Computed values

At the r2SCAN meta-GGA level, CaAgAlF6 (P-31c) shows an electrons per atom (filled shells, Ag 4d) of 10, a band centre from the valence band top (filled shells, Ag 4d) of -0.56 eV, an electrons per atom (filled shells, Al 3p) of 0.5, a band centre from the valence band top (filled shells, Al 3p) of -5.29 eV, an electrons per atom (filled shells, F 2p) of 5.7 and a band centre from the valence band top (filled shells, F 2p) of -4.03 eV. At the r2SCAN meta-GGA level, Bi2ZnS4 (C2/m) shows a distance to the next valence band of 0.03 eV. According to r²SCAN+U, dysprosium chromate (I4_122) (remark: 4f levels left out; 4f moments left out) has a gap slope with pressure of 1.9 meV/GPa, a calculated gap slope with log volume of -0.27 eV, a calculated least direct gap slope with log volume of 0.19 eV, a log moment slope with log volume of 0.38 and a hydrostatic bulk modulus of 141 GPa. According to r2SCAN meta-GGA, Hf2ZnSb (P21/m) has a resistivity times mean free path along worst axis of 32.6 ×10⁻¹⁶ Ω m². At the r2SCAN meta-GGA level, Cd2PdPuO6 (C2/m) shows an electron effective mass of 4.70 electron masses. At the r2SCAN meta-GGA level, RbNp2F7 (Cmmm) shows a sizes of spin moments (with spin-orbit coupling, Np) of 3.28 μB. At the r2SCAN meta-GGA level, FePd5Cu4 (P4/mmm) shows a mean Bader charge (Fe) of 0.78 e, a mean Bader charge (Pd) of -0.34 e and a mean Bader charge (Cu) of 0.23 e. At the r2SCAN meta-GGA level, Zr2MnSi2 (P4/mbm) shows a nearest neighbours (Si–Si) of 2.39 Å, a nearest neighbours (Mn–Si) of 2.60 Å and a nearest neighbours (Zr–Si) of 2.69 Å. According to r²SCAN+rVV10, C12H20Si2 (C222_1) has a formation energy of -0.03 eV per atom. According to r²SCAN+rVV10 shifted to the HSE06 gap, CaAl2Te4 (I422) has a calculated onset above band gap of 0.89 eV, an onset of direct absorption at 10 per μm of 3.20 eV, a direct absorption at 589 nm of 0.00 per μm and an efficiency of an ideal solar cell 0.5 μm thick by direct absorption of 4.4 %. According to r2SCAN meta-GGA, La2AgSn (P4/mmm) has a magnetisation of 0.045 T and a spin polarisation at Fermi level of 20 %. At the r²SCAN+U level, BaEu2CoO5 (Immm) shows a volume of 14.3 Å³ per atom. According to r²SCAN+rVV10, Np2AuSb4 (P-4m2) has a band centre from the Fermi level (filled shells, Sb 5s) of -9.13 eV, an electrons per atom (filled shells, Sb 5p) of 3.3 and a band centre from the Fermi level (filled shells, Sb 5p) of -2.56 eV. At the r2SCAN meta-GGA level, MoPd6Sn (P4/mmm) shows a reflectance (450 nm) of 62 %, a reflectance (550 nm) of 67 %, a reflectance (633 nm) of 64 % and a reflectance (650 nm) of 63 %. According to r2SCAN meta-GGA, MgAg2Au (F-43m) has a mean Bader basin volume (Mg) of 5.9 Å³, a mean Bader basin volume (Ag) of 19.2 Å³ and a mean Bader basin volume (Au) of 25.5 Å³. According to r²SCAN+U, SrCaMnTiO6 (P2_1) has an elastic constant (C44) of 112 GPa, an elastic constant (C55) of 116 GPa, an elastic constant (C66) of 78.7 GPa, an elastic constant (C15) of 3.2 GPa, an elastic constant (C25) of 2.0 GPa and an elastic constant (C35) of -4.3 GPa.